DFT results

| formula | space group | method | formation energy per atom [eV per atom] |
|---|---|---|---|
| orthorhombic Al2 As6 Ba5 | Pbam, no. 55 | r2SCAN+rVV10 | -1.16 |